With RPBE//rev-vdW-DF2, we obtain for SiClI2* on Si-terminated NiSi2(111) (remark: the same calculation in rev-vdW-DF2 missed its lab check) an E_f (vs. HCl(g), SiH4(g), HI(g), H2(g)) of -2.16 eV.

With r²SCAN+rVV10, we obtain for the reaction O-H* + O-Zr(NEtMe)3* → (O)2Zr(NEtMe)2* + HNEtMe (later ligand exchange; following O-H* + Zr(NEtMe)4 → O-Zr(NEtMe)3* + HNEtMe; the grafted Zr is bonded to one O and one OH of the surface) on OH-terminated amorphous InGaZnO4 (6.9 OH/nm²) (surface supercell of 1.16 nm²) (remark: not checked against measurements; may be largely strain; one patch of a glass that a learned potential made; other bonds change too) a reaction energy including product desorption of -0.05 eV, a ΔE_rxn (adsorbed products, before desorption) of -1.03 eV and an E_des (product) of 0.98 eV.

With r²SCAN-D4/SMD//B3LYP-D4 with no outer waters and a literature proton hydration energy, we obtain for H⁺ release from aqueous [Co(H2PO4)(H2O)5]⁺ to form dissolved [Co(HPO4)(H2O)5] (ligand, in any protonation state: phosphate) (remark: the same calculation in ωB97M-V/SMD missed its lab check; the method's mean absolute error on like measurements is 4.0 log units; a structure keeps a stray imaginary mode) a dissociation constant (pKa, 25 °C) of 3.8.

With HISS, we obtain for an O vacancy near the interface of HfO2/SiO2 on Si0.75Ge0.25(001) strained to Si (0.7 Å into the amorphous SiO2 from interface 1, the upper (001) face of Si0.75Ge0.25 against SiO2, total charge 0, reaction: Si-Si + H2 → Si-H + H-Si) (remark: one path at one site in one model; not checked against measurements) a reverse barrier of 2.67 eV.

Calculations on the gas-phase electron-impact dissociative ionization e + TaHCl3 → TaHCl2⁺ + Cl + 2e with PBE0-D3(BJ)//ωB97X-D3(BJ) (remark: not checked against measurements) yield a thermodynamic threshold (T = 0 K) of 12.39 eV.

Calculations on the reaction EtI → I* + C2H5* (EtI = iodoethane) on a-HfO2 with a surface OH coverage of 6.7 per nm² (1.19 nm² supercell, gas pressure 10 Pa) with transition-state theory on ωB97M-V//r²SCAN+rVV10 (remark: r2SCAN+rVV10 missed its lab check on sticking probabilities; one patch of a glass that a learned potential made; with estimated vibrations) yield an Arrhenius activation energy of the reaction from the adsorbed state at 250 °C of 1.32 eV, a log10(k/s⁻¹) from the adsorbed state at 250 °C of 0.1, a log10 kr (reverse reaction, kr in s⁻¹) at 250 °C of -5.0 and a lg(rf / s⁻¹) per site, reverse reaction excluded, T = 250 °C of -4.0.

Calculations on one V atom on a perfect, vacancy-free 1H-MoSe2 ML sheet (freestanding) with RPBE on r²SCAN+rVV10 geometries (remark: not checked against measurements; the top is a crossing of two electronic states; a trap on the path costs more to leave; assumes that the spin changes freely) yield an activation energy for penetration of the sheet from the site where it lands of 1.02 eV.

With HSE06, we obtain for a Ga dangling bond (backed by two As and one O) with added H near the interface of Al2O3 on Ga-terminated GaAs(001) (depth 0.7 Å in GaAs from interface 1, upper cation-terminated GaAs(001)/Al2O3 interface) (remark: one site in one model; a lower structure may be missing; not checked against measurements) a passivation energy ΔE_pass w.r.t. molecular H2 at EF − E_VBM = Eg/2 in GaAs (< 0 if exothermic) of -0.34 eV.